Simulation summary

The etch reaction HfF4(s) + 3 iPrOH(g) → HfF(OiPr)3(g) + 3 HF(g) of bulk HfF4 (C2/c) was studied in r²SCAN+rVV10, where its ΔE_overall per atom removed equals 3.95 eV.
The reaction Ga* + 3 F* + 2 Si(CH3)3(OCH3)(g) → Ga vacancy + GaF(OCH3)2(g) + 2 SiF(CH3)3(g) at a top Ga atom (originally bonded to 6 F) on hexacoordinate site on the (01-12) face of GaF3 (surface unit cell of 2.01 nm²) was studied in ωB97M-V//r²SCAN+rVV10 (remark: r2SCAN+rVV10 missed its lab check on which materials etch), where its ΔE_overall per atom removed equals 3.82 eV.